DFT results

## La2Pd2PNO2 [P4mm, No. 99]
PBEsol results
formation energy from the elements: -1.62 eV atom⁻¹

## RbCdIrH6 [F-43m, No. 216]
N12 results
formation energy from the elements: 0.06 eV atom⁻¹

## LaGaO2S [P4mm, No. 99]
r2SCAN+D3(BJ) results
formation energy from the elements: -2.55 eV atom⁻¹

## In4P3As [R3m]
PBEsol results
formation energy from the elements: -0.20 eV atom⁻¹

## RhIn2 [P4/mmm, No. 123]
PET-OMat-S (machine-learned potential) results
formation energy from the elements: -0.31 eV atom⁻¹

## MgCdZnWO6 [R3, No. 146]
RPA@r2SCAN results
formation energy from the elements: -2.10 eV atom⁻¹

## CdHgZn2S4 [I-4, No. 82]
r²SCAN results
formation energy from the elements: -0.76 eV atom⁻¹

## HfTiTa6Si4 [Amm2, No. 38]
HSE06 results
formation energy from the elements: -0.70 eV atom⁻¹

## Mg2In3AlO8 [R-3m]
PBEsol results
formation energy from the elements: -2.16 eV atom⁻¹

## CsMgSbCl6 [P312, No. 149]
PBEsol results
formation energy from the elements: -1.54 eV atom⁻¹

## Ba4Mg4Cu3Ag [I4mm, No. 107]
r2SCAN+SOC results
remark: doubtful: it includes the strain energy of another functional's geometry
formation energy from the elements: -0.05 eV atom⁻¹

## PbSi2Ge2 [Cm, No. 8]
PBEsol results
formation energy from the elements: 0.20 eV atom⁻¹

## BaCaC2O6 [P21/m]
PBEsol results
formation energy from the elements: -2.36 eV atom⁻¹

## TaIrPtNi [I-4m2, No. 119]
LDA results
remark: doubtful: it includes the strain energy of another functional's geometry
formation energy from the elements: -0.57 eV atom⁻¹

## ScYN2 [P4mm, No. 99]
PBEsol results
formation energy from the elements: -1.89 eV atom⁻¹

## Li2Nb2Se3S [P3m1, No. 156]
MS2 results
formation energy from the elements: -1.20 eV atom⁻¹